Crystal & Space group & Case & Functional & Remark & Result \\
\hline
GaMgN$_{3}$Si & Cc, monoclinic & -1% (001) biaxial strain & PBEsol & - & cell volume per atom 10.7 Å³ per atom \\
CrF$_{6}$Tl & R$\bar{3}$, rhombohedral & - & r2SCAN & - & Hill shear modulus 24.22 GPa; Young's modulus E in the Hill approximation 58.53 GPa; elastic constant C$_{11}$ 57.06 GPa; elastic constant C$_{12}$ 3.66 GPa; elastic constant C$_{13}$ 31.59 GPa; elastic constant C$_{33}$ 81.17 GPa \\
ClRuTe & P1, triclinic & - & PET-MAD-S 1.6 (machine-learned potential) & doubtful: it includes the strain energy of another functional's geometry & E − E(C2/m ordering) -18.44 meV/atom \\
C$_{6}$Si$_{3}$Ta$_{2}$Ti & P3m1, trigonal & - & HSE06 & - & theoretical VBM–CBM gap 0.00 eV \\
CdMgSe$_{2}$ & I$\bar{4}$2d, tetragonal & - & PET-MAD-S 1.6 (machine-learned potential) & - & bulk modulus B$_{0}$ 48 GPa \\
LaMg$_{2}$O$_{6}$Ta & C2/m, monoclinic & - & vdW-DF2 & doubtful: it includes the strain energy of another functional's geometry & heat of formation -3.20 eV atom⁻¹ \\
O$_{6}$PbSn$_{2}$Sr & I$\bar{4}$2m, tetragonal & - & LAK & - & m$_{h}$* (harmonic average over directions) 1.605 m0; median photon energy hν for optical transitions 7.895 eV \\
NiPdPt$_{2}$Sc$_{4}$ & R$\bar{3}$m, rhombohedral & - & PET-OMat-S (machine-learned potential) & - & heat of formation -0.97 eV atom⁻¹ \\
AgBr$_{12}$Sb$_{2}$ & P$\bar{1}$, triclinic & -1.2% (001) biaxial strain & HISS & - & density of states within about 0.4 eV of the Fermi energy 0.200 states/eV per atom \\
Al$_{3}$Mg$_{2}$Rh & R$\bar{3}$m, rhombohedral & at 10 GPa & SCAN+rVV10 & - & density of states within about 0.2 eV of the Fermi energy 0.276 states/eV per atom \\
C$_{2}$GeMn$_{6}$Si & I$\bar{4}$2m, tetragonal & +1% (001) biaxial strain & HSE06 & doubtful: it relaxed to a cell whose proportions differ from the given one's by over 8% & cell volume per atom 14.3 Å³ per atom \\
Co$_{5}$Cr & Cmmm, orthorhombic & - & LDA & - & net magnetic moment μ 0.00 μ_B/atom \\